Relaxed structures from a DFT study of a free-standing 1.3 nm diameter [111] nanowire of RhSi (P213); 84 atoms per repeat

They can include metastable forms, forms that only their symmetry keeps from distorting, and reference structures, such as a clean host or a free molecule. Many lattices were held, and may come from another functional.

A wire (42 Rh and 42 Si atoms), relaxed in PBEsol:
84
Lattice="8.1159 0 0 0 23.8 0 0 -11.9 20.6114" pbc="T F F"
Rh 7.641 4.454 4.747
Si 3.353 6.1 4.735
Rh 2.126 8.07 4.741
Si 0.35 6.669 5.163
Si 5.918 2.949 5.386
Si 3.365 1.91 5.648
Si 5.843 5.695 5.606
Si 0.349 9.307 5.725
Rh 3.892 4.274 6.127
Si 1.386 4.134 6.183
Rh 6.55 7.908 6.205
Si 4.083 8.159 6.217
Rh 7.743 2.654 6.998
Rh 2.287 6.424 6.986
Rh 4.97 10.28 7.083
Rh 7.682 5.543 7.292
Rh 2.262 9.323 7.262
Rh 5.046 1.732 7.367
Rh 2.356 2.434 7.776
Si 5.843 3.957 7.883
Rh 4.958 6.28 7.877
Si 0.411 7.715 7.909
Rh 7.639 9.908 7.875
Si 3.168 11.411 8.124
Si 3.096 4.707 8.44
Si 0.521 1.029 8.518
Si 5.753 8.564 8.487
Si 3.805 -0.102 8.734
Si 6.154 0.145 8.814
Si 0.433 3.835 8.891
Si 3.083 7.607 8.931
Si 5.967 11.426 8.898
Si 4.08 2.317 9.544
Rh 6.664 2.405 9.549
Rh 1.182 6.05 9.548
Si 6.785 6.064 9.55
Si 1.348 9.899 9.461
Rh 3.884 9.719 9.643
Rh 4.935 4.544 10.126
Rh 2.273 0.785 10.213
Rh 7.606 8.299 10.216
Rh 2.239 11.881 10.226
Rh 7.756 -0.04 10.457
Rh 2.234 3.593 10.496
Rh 4.927 7.316 10.543
Rh 7.71 11.149 10.51
Rh 4.984 0.577 10.959
Rh 5.097 11.786 11.053
Si 0.424 2.091 11.179
Rh 7.652 4.376 11.208
Si 3.086 5.811 11.155
Rh 2.193 8.143 11.161
Si 5.77 9.573 11.209
Si 5.775 2.879 11.728
Si 0.379 6.67 11.77
Si 3.184 10.776 12.009
Si 0.394 9.489 12.195
Si 3.15 1.58 12.301
Si 5.775 5.646 12.272
Si 6.777 0.425 12.668
Rh 1.019 0.54 12.727
Si 6.797 11.611 12.739
Si 1.426 4.151 12.794
Rh 3.911 4.186 12.752
Rh 6.506 7.858 12.803
Si 4.063 8.025 12.786
Rh 1.063 11.59 12.794
Rh 2.332 6.465 13.428
Rh 4.99 10.168 13.455
Rh 5.086 1.77 13.589
Rh 7.717 2.699 13.573
Rh 7.751 5.547 13.733
Rh 2.283 9.284 13.753
Rh 2.316 2.629 14.338
Rh 7.629 9.868 14.338
Si 5.827 3.799 14.5
Si 0.498 7.768 14.455
Rh 5.106 6.078 14.631
Si 3.118 4.774 15.061
Si 5.732 8.525 15.056
Si 0.648 3.902 15.392
Si 3.234 7.682 15.418
Rh 1.26 6.102 15.958
Si 6.995 6.478 16.028

A wire (42 Rh and 42 Si atoms), relaxed in r2SCAN:
84
Lattice="8.1159 0 0 0 23.8 0 0 -11.9 20.6114" pbc="T F F"
Rh 7.644 4.452 4.711
Si 3.415 6.143 4.719
Rh 2.111 8.07 4.7
Si 0.336 6.676 5.14
Si 5.909 2.942 5.369
Si 3.416 1.89 5.615
Si 5.854 5.682 5.594
Si 0.342 9.306 5.716
Rh 3.881 4.271 6.081
Si 1.377 4.127 6.171
Rh 6.535 7.921 6.179
Si 4.073 8.192 6.197
Rh 7.745 2.635 6.977
Rh 2.285 6.421 6.955
Rh 4.956 10.347 7.065
Rh 2.255 9.325 7.243
Rh 7.677 5.536 7.275
Rh 5.053 1.696 7.366
Rh 2.363 2.422 7.738
Si 5.842 3.93 7.868
Rh 4.957 6.265 7.854
Si 0.409 7.713 7.902
Rh 7.646 9.914 7.878
Si 3.138 11.397 8.174
Si 3.092 4.686 8.411
Si 5.747 8.571 8.449
Si 0.525 1.026 8.524
Si 3.85 -0.159 8.774
Si 6.172 0.113 8.811
Si 0.432 3.817 8.878
Si 3.085 7.581 8.909
Si 5.991 11.421 8.891
Si 4.08 2.282 9.527
Rh 6.685 2.378 9.547
Rh 1.172 6.031 9.528
Si 6.777 6.053 9.544
Si 1.371 9.875 9.483
Rh 3.922 9.67 9.581
Rh 4.931 4.506 10.107
Rh 2.293 0.76 10.204
Rh 7.583 8.299 10.223
Rh 2.236 11.856 10.301
Rh 7.766 -0.08 10.454
Rh 2.227 3.574 10.485
Rh 4.916 7.281 10.539
Rh 7.721 11.167 10.522
Rh 4.998 0.544 10.972
Rh 2.179 8.108 11.135
Rh 5.096 11.8 11.051
Si 0.434 2.063 11.196
Rh 7.645 4.363 11.216
Si 3.083 5.79 11.15
Si 5.726 9.567 11.2
Si 5.772 2.859 11.724
Si 0.358 6.669 11.762
Si 0.398 9.513 12.198
Si 3.157 1.525 12.319
Si 5.774 5.634 12.281
Si 3.203 11.28 12.339
Si 6.787 0.398 12.681
Rh 1.024 0.494 12.736
Si 4.032 8.086 12.745
Si 6.754 11.617 12.731
Si 1.43 4.136 12.804
Rh 3.913 4.179 12.753
Rh 6.467 7.858 12.808
Rh 0.991 11.641 12.88
Rh 2.346 6.488 13.439
Rh 4.972 10.216 13.458
Rh 5.098 1.745 13.591
Rh 7.729 2.69 13.598
Rh 7.769 5.552 13.745
Rh 2.278 9.338 13.727
Rh 2.334 2.621 14.361
Rh 7.605 9.847 14.353
Si 5.826 3.78 14.499
Si 0.525 7.777 14.453
Rh 5.124 6.054 14.658
Si 5.667 8.528 15.05
Si 3.125 4.776 15.069
Si 0.686 3.907 15.407
Si 3.233 7.702 15.406
Rh 1.267 6.116 15.978
Si 7.004 6.559 16.031
